First-principles data

[HSE06 hybrid DFT] sapphire (Al2O3), V_Al-Ge_Al complex, charge 0, spin 1, about C1 symmetry, nucleus: Al with 6 O at 1.82 to 1.99 Å, 1.94 Å from the atom with the most spin (remark: the ground state is unsure; the isotropic part lacks core polarization): principal ²⁷Al hyperfine coupling of smallest magnitude = -10.0 MHz, intermediate-magnitude principal value of the ²⁷Al hyperfine tensor = -11.9 MHz, ²⁷Al principal hyperfine constant Aii (largest in magnitude) = -11.9 MHz
[HSE06 hybrid DFT] AlN, As_N center, charge +3, spin 1/2, about C1 symmetry, nucleus: Al with 3 N at 1.82 to 1.85 Å and 1 As at 2.51 Å, 2.51 Å from the atom with the most spin (remark: the isotropic part lacks core polarization): principal ²⁷Al hyperfine coupling of smallest magnitude = 9.33 MHz, intermediate-magnitude principal value of the ²⁷Al hyperfine tensor = -9.70 MHz, ²⁷Al principal hyperfine constant Aii (largest in magnitude) = -10.1 MHz
[HSE06 hybrid DFT] diamond cubic Si (Fd-3m), Al on Si's site next to a vacancy of Si, charge -1, spin 1, about D3d symmetry, nucleus: Al with 6 Si at 2.74 to 2.76 Å, part of the defect, 2.74 Å from the atom with the most spin (remark: the ground state is unsure; the isotropic part lacks core polarization): principal ²⁷Al hyperfine coupling of smallest magnitude = -74.3 MHz, intermediate-magnitude principal value of the ²⁷Al hyperfine tensor = -76.7 MHz, ²⁷Al principal hyperfine constant Aii (largest in magnitude) = -76.7 MHz
[HSE06 hybrid DFT] sinoite (Si2N2O), V_N-Al_Si complex, charge -1, spin 1/2, about C1 symmetry, nucleus: Al with 1 O at 1.73 Å and 2 N at 1.85 to 1.86 Å, part of the defect, 2.69 Å from the atom with the most spin (remark: the isotropic part lacks core polarization): principal ²⁷Al hyperfine coupling of smallest magnitude = -29.0 MHz, intermediate-magnitude principal value of the ²⁷Al hyperfine tensor = -44.7 MHz, ²⁷Al principal hyperfine constant Aii (largest in magnitude) = -45.0 MHz